Computed values

manganese tetraboride (Pnnm, orthorhombic), (010)-oriented surface, film thickness 10.7 Å by mBEEF (remark: doubtful: it includes the strain energy of another functional's geometry) -> E_surf 4.16 J m⁻²
TaCu2Al (P4mm, tetragonal), (110)-oriented surface, film thickness 4.0 Å by WC (remark: doubtful: it includes the strain energy of another functional's geometry) -> E_surf 2.21 J m⁻²
Y2Sb (P4/nmm), (100) surface, 8.8 Å film by r2SCAN+SOC (remark: doubtful: it includes the strain energy of another functional's geometry) -> E_surf 1.02 J m⁻²
Y2CoZn (P4/mmm, tetragonal), (110)-oriented surface, film thickness 7.2 Å by BLYP (remark: doubtful: it includes the strain energy of another functional's geometry) -> E_surf 1.00 J m⁻²